hexagonal GaN, substitutional scandium on the gallium site neighboring a nitrogen vacancy (ScGa–VN), charge +2, spin 1/2, about Cs symmetry, nucleus: Ga with 3 N at 1.88 to 1.90 Å, 3.34 Å from the atom with the most spin, mean of 2 alike; PBEsol on HSE06 geometries (remark: the isotropic part lacks core polarization); isotropic hf interaction constant a of ⁶⁹Ga 54.0 MHz; axial hyperfine coupling constant b of ⁶⁹Ga (with A∥ = a + 2b) 26.3 MHz